{"formula": "NbVO4", "sg": "F222", "xc": "DFT (LDA)", "D(E) averaged from about 0.4 eV below to about 0.4 eV above EF [states/eV per atom]": 0.558, "spin polarization ratio near the Fermi energy [%]": 78.60, "largest on-site spin moment [μB]": 1.532}
{"formula": "LiMg₆MnO₈", "sg": "#123", "case": "neutral oxygen vacancy (next to 4 Mg and 2 Mn), 32 atoms/cell", "xc": "DFT-PBE", "D(E) averaged from about 0.4 eV below to about 0.4 eV above EF [states/eV per atom]": 0.032, "spin polarization ratio near the Fermi energy [%]": 62.74, "total magnetic moment per cell [μB]": 8, "largest on-site spin moment [μB]": 4.011}
{"formula": "Ir2PtNiSi4", "sg": "Pm", "case": "Ga substituting for Si (site 4 of 4), 25% Ga", "xc": "DFT (LDA)", "D(E) averaged from about 0.4 eV below to about 0.4 eV above EF [states/eV per atom]": 0.322}
{"formula": "W₃MoSi₈", "sg": "#47", "case": "neutral tungsten vacancy (site 2 of 2), 24 atoms/cell", "xc": "DFT-PBE", "D(E) averaged from about 0.4 eV below to about 0.4 eV above EF [states/eV per atom]": 0.159}
{"formula": "TaNbC₂", "sg": "#174", "case": "nitrogen on the carbon site (next to 3 Nb and 2 Ta), dopant: N, 16.7%", "xc": "DFT-PBE", "remark": "doubtful: the cell's symmetry or starting geometry may have kept it from a lower structure", "D(E) averaged from about 0.4 eV below to about 0.4 eV above EF [states/eV per atom]": 0.502}
{"formula": "NbWSe4", "sg": "P-6m2", "case": "neutral W vacancy, 24-atom cell", "xc": "GFN1-xTB (tight binding)", "remark": "doubtful: it relaxed to a cell whose proportions differ from the given one's by over 8%", "D(E) averaged from about 0.4 eV below to about 0.4 eV above EF [states/eV per atom]": 0.899}
{"formula": "TaNbN₂", "sg": "#44", "case": "neutral tantalum vacancy, 32 atoms/cell", "xc": "DFT (LDA)", "D(E) averaged from about 0.4 eV below to about 0.4 eV above EF [states/eV per atom]": 0.222}
{"formula": "Ti₃Co₃Ge₂Si", "sg": "#143", "case": "arsenic on the germanium site (next to 3 Co and 6 Ti), substitution level 1/6", "xc": "DFT-PBEsol", "D(E) averaged from about 0.4 eV below to about 0.4 eV above EF [states/eV per atom]": 0.767}